First-principles data

With v2-sregTM, we obtain for BaGe2PdSi (space group I4mm, tetragonal) ((001) in-plane biaxial strain of +2.25%, no out-of-plane cell relaxation) a density of states N(E) averaged over approximately EF ± 0.2 eV of 0.411 states/eV per atom.

With rVV10, we obtain for HfReS2Se2 (space group P-3m1, trigonal) a density of states N(E) averaged over approximately EF ± 0.2 eV of 0.660 states/eV per atom, a spin polarisation in the vicinity of the Fermi level of 67.19 %, a Voigt–Reuss–Hill shear modulus of 18.39 GPa, an aggregate Young's modulus Y (VRH) of 47.66 GPa, a C11 of 85.77 GPa and a C12 of 43.71 GPa.